Computed values

crystal; case; theory; remark; thermochemical onset at 0 K [eV]
gas-phase dissociative ionization e⁻ + AlCl(NMe2)2 → AlCl(NMe2) + NMe2⁺ + 2 e⁻; -; PBE0-D3(BJ)//ωB97X-D3(BJ); "not checked against measurements; a ground state's spin is unsure; the ion is taken intact, though it has a lower isomer"; 12.35
gas-phase ion-pair formation e⁻ + OsCp → Os⁺ + Cp⁻ + e⁻; -; r2SCAN-D4//ωB97X-D3(BJ); "not checked against measurements; a structure keeps a stray imaginary mode"; 10.04
gas-phase dissociative electron attachment e⁻ + nPrNH2 → C2H5⁻ + CH2NH2; parent molecule: propylamine; CCSD(T)//ωB97X-D3(BJ); not checked against measurements; 3.67
gas-phase ion-pair dissociation e⁻ + RuF₄ → RuF₃⁺ + F⁻ + e⁻; -; r2SCAN-D4//ωB97X-D3(BJ); "not checked against measurements; a ground state's spin is unsure"; 11.02